Computed values

Q: What does r2SCAN+rVV10 with HSE06 band edges give for cubic KTaO₃(110)/tetragonal CuGaSe₂(110)?
A: The valence-band edge of KTaO₃ above that of CuGaSe₂ is -3.17 eV and the conduction-band edge of KTaO₃ above that of CuGaSe₂ is -1.10 eV.

Task: estimate the r2SCAN+rVV10 result for cubic CoSi(110) on a cubic BaF₂(110) substrate, fit 2.
Answer: shortest nearest-neighbour distance across the interface 1.74 Å and interfacial dipole energy 2.63 eV

Q: What does r2SCAN with HSE06 band edges give for NiSi on BeTe(110) (remark: this method failed a lab check: a barrier's change between two contacts on one III–V crystal; this method failed a lab check: a barrier's change between two nitrides or other such compounds on Si or Ge)?
A: The Schottky barrier to the conduction band is 1.87 eV and the Schottky barrier to the valence band is 0.543 eV.

Task: estimate the r2SCAN+rVV10 with HSE06 band edges result for MoSe₂ monolayer supported on Pb(100) (remark: this method failed a lab check: a barrier's change between two contacts, against spectra).
Answer: Schottky barrier to the conduction band 0.512 eV and Schottky barrier to the valence band 1.29 eV